Computed values

Formula  Case  Functional  Remark  Result
gas-phase reaction Al(CH3CH(CH2)CH3)2(EtCp) → Al(cyclo[C(CH2)CHCHCHCH])(CH3CH(CH2)CH3)2 + CH3  -  RPBE//PBE0-D3(BJ)  not checked against measurements  reaction enthalpy at 298 K 254.6 kJ/mol
homogeneous gas-phase silylation step SiF4 + Si2H6 → SiH3SiF3 + SiH3F  -  PBE0-D3(BJ)//ωB97X-D3(BJ)  not checked against measurements  reaction enthalpy at 298 K 30.5 kJ/mol
gas-phase ligand exchange via proton transfer IrF6 + HN(CH3)2 → Ir(N(CH3)2)F5 + HF  -  PBE0-D3(BJ)//ωB97X-D3(BJ)  the same calculation in ωB97M-V missed its lab check on transition metals' reaction enthalpies; spin-contaminated; strong spin-orbit coupling is left out  reaction enthalpy at 298 K -175.1 kJ/mol
gas-phase reaction Sc(OEt)3 → Sc(OH)(OEt)2 + C2H4  -  CCSD(T)//PBE0-D3(BJ)  not checked against measurements  reaction enthalpy at 298 K 56.5 kJ/mol
gas-phase reaction WF6 + C6H5OH → W(OC6H5)F5 + HF  second reactant: a molecular model of a phenolic hydroxyl; surface modeled: an oxidised carbon mask, or a resist  ωB97M-V//ωB97X-D3(BJ)  not checked against measurements  reaction enthalpy at 298 K -1.7 kJ/mol; Gibbs energy of reaction at 100 °C and 1 bar 3.6 kJ/mol; Gibbs energy of reaction at 200 °C and 1 bar 5.9 kJ/mol; Gibbs energy of reaction at 300 °C and 1 bar 8.3 kJ/mol; Gibbs energy of reaction at 400 °C and 1 bar 10.7 kJ/mol
gas-phase reaction CH3NCNCH3 → CH3NCN + CH3  -  PBE0-D3(BJ)  -  reaction enthalpy at 298 K 292.8 kJ/mol; reaction entropy at 298 K and 1 bar 157 J/(mol K)
gas-phase reaction BH2(NiPr2) → BH2(NHiPr) + propene  -  CCSD(T)//PBE0-D3(BJ)  not checked against measurements  reaction enthalpy at 298 K 67.9 kJ/mol
the gas-phase reaction AlH3 + H2O → AlH2(OH) + H2  -  CCSD(T)//PBE0-D3(BJ)  not checked against measurements  reaction enthalpy at 298 K -130.4 kJ/mol
gas-phase reaction Ir(MeCp)(CO)2 + NH3 → Ir(NH2)(CO)2 + MeCpH  -  PBE0-D3(BJ)  not checked against measurements  reaction enthalpy at 298 K 153.6 kJ/mol; reaction entropy at 298 K and 1 bar 28 J/(mol K)
gas-phase reaction SnMe3Et → SnHMe3 + C2H4  -  CCSD(T)//PBE0-D3(BJ)  not checked against measurements  reaction enthalpy at 298 K 105.6 kJ/mol
gas-phase reaction Mo((CH3)3CN)2(N(CH3)2)2 → MoH((CH3)3CN)2(N(CH3)2) + CH3NCH2  -  RPBE//PBE0-D3(BJ)  not checked against measurements  reaction enthalpy at 298 K 106.2 kJ/mol
the gas-phase reaction ZrCp2Cl2 + HF → ZrCpFCl2 + CpH  -  ωB97M-V//PBE0-D3(BJ)  not checked against measurements  reaction enthalpy at 298 K -15.8 kJ/mol; Gibbs energy of reaction at 298 K and 1 bar -32 kJ/mol; Gibbs energy of reaction at 500 K and 1 bar -43 kJ/mol; Gibbs energy of reaction at 700 K and 1 bar -52 kJ/mol